At the r²SCAN level, Zr₄C (Pm3̄m) shows a unit-cell parameter a of 4.628 Å, a ρ of 6.313 g/cc, a mean nearest-neighbour distance of 2.506 Å and an average bond length from Zr to its 2 closest atoms of 2.554 Å.
According to r2SCAN+D3(BJ), a two-dimensional (2D) nanosheet of SrH₂S₂ (180°-twisted bilayer, H-on-H stacking) has a bilayer binding energy of 0.052 J/m^2.
At the HSE06+BSE level, Ba₂ZrPbO₆ (C2/m) shows a RI at 589 nm (incl. excitons) of 2.258.
At the PET-OMat-S (machine-learned potential) level, Ga₂SSe₂ (I4₁md) shows a shear modulus (VRH average) of 16.96 GPa, an E_Hill of 41.92 GPa, an elastic constant C11 of 64.12 GPa, an elastic constant C12 of 15.03 GPa, an elastic constant C13 of 10.33 GPa and an elastic constant C33 of 43.49 GPa.
According to GGA-PBEsol, Hf₂Ti₂Te₃Se₃ (P1̄) (m/n superlattice, m = 2, n = 2) has a ρ of 7.764 g/cc, a mean nearest-neighbour distance of 2.631 Å, a unit-cell parameter a of 6.674 Å, a unit-cell parameter b of 7.435 Å, a unit cell dimension c of 9.536 Å and an average bond length from Te to its 3 closest atoms of 2.801 Å.
According to PET-OMAD-S (machine-learned potential), ZrTaC₂ (P3̄m1) (m/n superlattice, m = 3, n = 3) has an average volume per atom of 11.7 A^3/atom.
At the r²SCAN level, Ti₂GaN (P6₃/mmc) shows a density of states within about 0.4 eV of the Fermi energy of 0.416 states/eV per atom.
According to LAK, SrYO2Br (I4mm) has a calculated bandgap energy of 3.04 eV.
According to r2SCAN+D4, Na₂Cu₂BrClI₂ (P3m1) (m/n superlattice, m = 1, n = 1) (remark: doubtful: it includes the strain energy of another functional's geometry) has an E_f of -1.09 eV/atom.
At the DD-r2SCANH level, SrCaTi₂O₆ (P4/mmm) (m/n superlattice, m = 1, n = 1) shows a calculated bandgap energy of 3.63 eV.
According to WC, PdPt₂NiGe₂ (P3m1) has a density of states within about 0.4 eV of the Fermi energy of 0.356 states/eV per atom.
At the DFT-LDA level, a two-dimensional (2D) nanosheet of MnSeTe (2L, parallel orientation, Se eclipsing Se) (remark: doubtful) shows a WF of 4.86 eV.
According to r²SCAN, Mg₂CoRhGa₃ (P2/m) (m/n superlattice, m = 2, n = 2) has a ρ of 6.274 g/cc, a mean nearest-neighbour distance of 2.492 Å, a unit-cell parameter b of 3.749 Å, a unit cell dimension c of 9.284 Å, an average bond length from Co to its 10 closest atoms of 2.589 Å and an average bond length from Rh to its 10 closest atoms of 2.675 Å.
According to r²SCAN, Mn2Pd4SiGe (C2/m) (2 + 2 superlattice) (remark: doubtful: differences from other cells or methods may come from unequal k-meshes, smearings or other settings) has a total magnetic moment per atom of 1.07 μ_B/atom.
At the PET-OMAD-S (machine-learned potential) level, MoW (P4/nmm) (4 + 4 superlattice) shows a shear modulus (VRH average) of 105.6 GPa, an E_Hill of 281.1 GPa, a Hill-averaged Poisson ratio of 0.331, a polycrystalline longitudinal sound velocity of 5.285 km s⁻¹, an aggregate shear-wave velocity V_S of 2.656 km s⁻¹ and a Θ_D (elastic) of 355.5 K.
According to rMS-RPBEl, TaNbSe₂S₂ (Pm) (m/n superlattice, m = 2, n = 2) (remark: doubtful: it includes the strain energy of another functional's geometry) has an E_f of -0.80 eV/atom.